Computed values

Q: What does r²SCAN give for La$_{2}$Rh$_{3}$C$_{2}$ in Cm?
A: The ρ$_{calc}$ is 8.06 g/cm^3, the decomposition energy (negative if stable) is 146 meV per atom, the crystal binding energy relative to isolated atoms is 6.05 eV/atom and the DOS at the Fermi level is 0.74 per eV per atom.

Q: What does r2SCAN+rVV10 give for Cu$_{2}$SnPS$_{4}$F in P2?
A: The ρ$_{calc}$ is 4.13 g/cm^3, the decomposition energy (negative if stable) is 70 meV per atom and the crystal binding energy relative to isolated atoms is 3.84 eV/atom.

Q: What does r2SCAN+rVV10 give for Mo$_{2}$S$_{5}$ (molybdenum(V) sulfide) in P3m1?
A: The ρ$_{calc}$ is 4.44 g/cm^3, the decomposition energy (negative if stable) is 21 meV per atom and the crystal binding energy relative to isolated atoms is 4.74 eV/atom.

Measurements on Mg2TiO4 (tetragonal, P4122) find a density of 3.52 g/cm³.
Q: What does r²SCAN give for Mg2TiO4 in P4122 (no spin)?
A: The ρ$_{calc}$ is 3.55 g/cm^3 and the crystal binding energy relative to isolated atoms is 5.94 eV/atom.

Task: estimate the r2SCAN+rVV10 result for Pt$_{2}$ZrSe$_{4}$ in R$\bar{3}$m.
Answer: ρ$_{calc}$ 8.53 g/cm^3, decomposition energy (negative if stable) 59 meV per atom, crystal binding energy relative to isolated atoms 4.99 eV/atom and DOS at the Fermi level 0.34 per eV per atom

Q: What does r2SCAN+rVV10 give for ScAl$_{4}$Bi$_{4}$ in Pm?
A: The ρ$_{calc}$ is 7.16 g/cm^3 and the decomposition energy (negative if stable) is 59 meV per atom.

Task: estimate the r²SCAN result for RbLiO$_{2}$ in C2/m.
Answer: ρ$_{calc}$ 3.65 g/cm^3, decomposition energy (negative if stable) 22 meV per atom and crystal binding energy relative to isolated atoms 3.36 eV/atom

Q: What does r²SCAN give for LiCu5Al6Te12 in C2?
A: The ρ$_{calc}$ is 5.05 g/cm^3, the decomposition energy (negative if stable) is 35 meV per atom and the crystal binding energy relative to isolated atoms is 3.37 eV/atom.

Q: What does r²SCAN give for Al$_{2}$HfN$_{3}$ in P6$_{3}$/mmc?
A: The ρ$_{calc}$ is 6.83 g/cm^3, the decomposition energy (negative if stable) is 235 meV per atom and the crystal binding energy relative to isolated atoms is 6.14 eV/atom.

Task: estimate the r2SCAN+rVV10 result for Cs$_{10}$MoAs$_{14}$O$_{3}$SI$_{2}$ in P1.
Answer: ρ$_{calc}$ 4.13 g/cm^3, decomposition energy (negative if stable) 28 meV per atom and crystal binding energy relative to isolated atoms 3.28 eV/atom

Task: estimate the r²SCAN result for Ag2CuAsS4 in I-42m.
Answer: ρ$_{calc}$ 4.78 g/cm^3, decomposition energy (negative if stable) 45 meV per atom and crystal binding energy relative to isolated atoms 3.20 eV/atom

Q: What does r²SCAN give for AcMnN$_{2}$ in I$\bar{4}$2d?
A: The ρ$_{calc}$ is 8.60 g/cm^3, the decomposition energy (negative if stable) is 238 meV per atom, the crystal binding energy relative to isolated atoms is 4.89 eV/atom and the DOS at the Fermi level is 0.09 per eV per atom.